* Cu2Ga2Te3Se (space group C2): HSEsol formation energy -0.45 eV/atom
* dolomite-type SrSn(BO3)2 (space group R-3, no. 148): r2SCAN meta-GGA net magnetic moment 0.00 μB/atom
* enargite-type Cu3SbS4, neutral copper-site vacancy (VCu): r2SCAN meta-GGA change of the net moment by a vacancy 0.00 μB
* WRh4Zn3 (space group P4/mmm): r2SCAN meta-GGA formation energy -0.41 eV/atom
* In4Sb3Se (space group I-42m, no. 121), (111) surface plane: r2SCAN+rVV10 surface energy 0.41 J/m2
* Cu2NiO3 (copper nickel oxide) (space group Pmmn, no. 59), (001) surface plane: r2SCAN meta-GGA surface energy 0.84 J/m2
* B20 CoSi (space group P213): r2SCAN meta-GGA energy of the cheapest swap of two unlike atoms 3.75 eV
* Bi4RhGe5O18 (space group P1, no. 1): r2SCAN meta-GGA shear modulus 35 GPa, Young's modulus 87 GPa
* potassium barium phosphate (space group Pnma, no. 62): G0W0 from r2SCAN theoretical band gap by G0W0 8.37 eV
* Sc2TiN3 (space group I4/mmm), (001) surface: r2SCAN meta-GGA adsorption energy of whole H2 in r2SCAN -0.08 eV
* intermetallic Pd6Al5 (space group Immm, no. 71), interstitial silicon (Si_i): r2SCAN meta-GGA (remark: sensitive to the k-mesh) binding energy of one added Si atom 0.35 eV
* Ta2SiC (space group P6_3/mmc, no. 194), no spin: r2SCAN meta-GGA density 12.17 g/cm³, cohesive energy 7.62 eV/atom, states at Fermi level 0.282 per eV per atom